Simulation summary

r2SCAN meta-GGA run on AlSb in Pmmn, (100) in-plane biaxial strain of +1.6% (remark: doubtful) finished: density of states within about 0.2 eV of the Fermi level = 0.513 states/eV per atom, mean Fermi velocity = 7.341 10⁵ m/s, energy relative to the unstrained cell = 3.536 meV/atom, mean in-plane stress, positive in tension = 1.504 GPa
DFT (PBEsol) run on CoPtAl6 in P-6m2 finished: density of states within about 0.2 eV of the Fermi level = 0.363 states/eV per atom